First-principles data

Q: What does r²SCAN + T-matrix and Boltzmann transport give for Be_Si in 4H-silicon carbide (P6₃mc, hexagonal) (4H structure, h site of the Si sublattice, defect charge -2, 1 × 10^20 defects per cm³, scattering by free carriers omitted) (remark: this method missed its lab check on dopants that give free carriers; the defect's scattering is probably a little low; the change in the bonds probably reaches beyond the atoms calculated)?
A: The phonon thermal conductivity normal to the c-axis at 300 K is 359 W/(m·K) and the phonon thermal conductivity parallel to the c-axis at T = 300 K is 300 W/(m·K).